Calculations on rhombohedral Ge₃Ga₂Te₆ (space group R3m) (+2% equibiaxial strain in (0001)) with rev-vdW-DF2 yield an a-axis lattice constant of 4.194 Å, a c-axis lattice parameter of 60.08 Å, a mass per unit volume of 6.112 g/cm3, an average nearest-neighbor distance ⟨dNN⟩ of 2.844 Å, a smallest first-neighbour distance of tellurium of 2.821 Å and a maximum first-shell bond length around tellurium of 3.007 Å.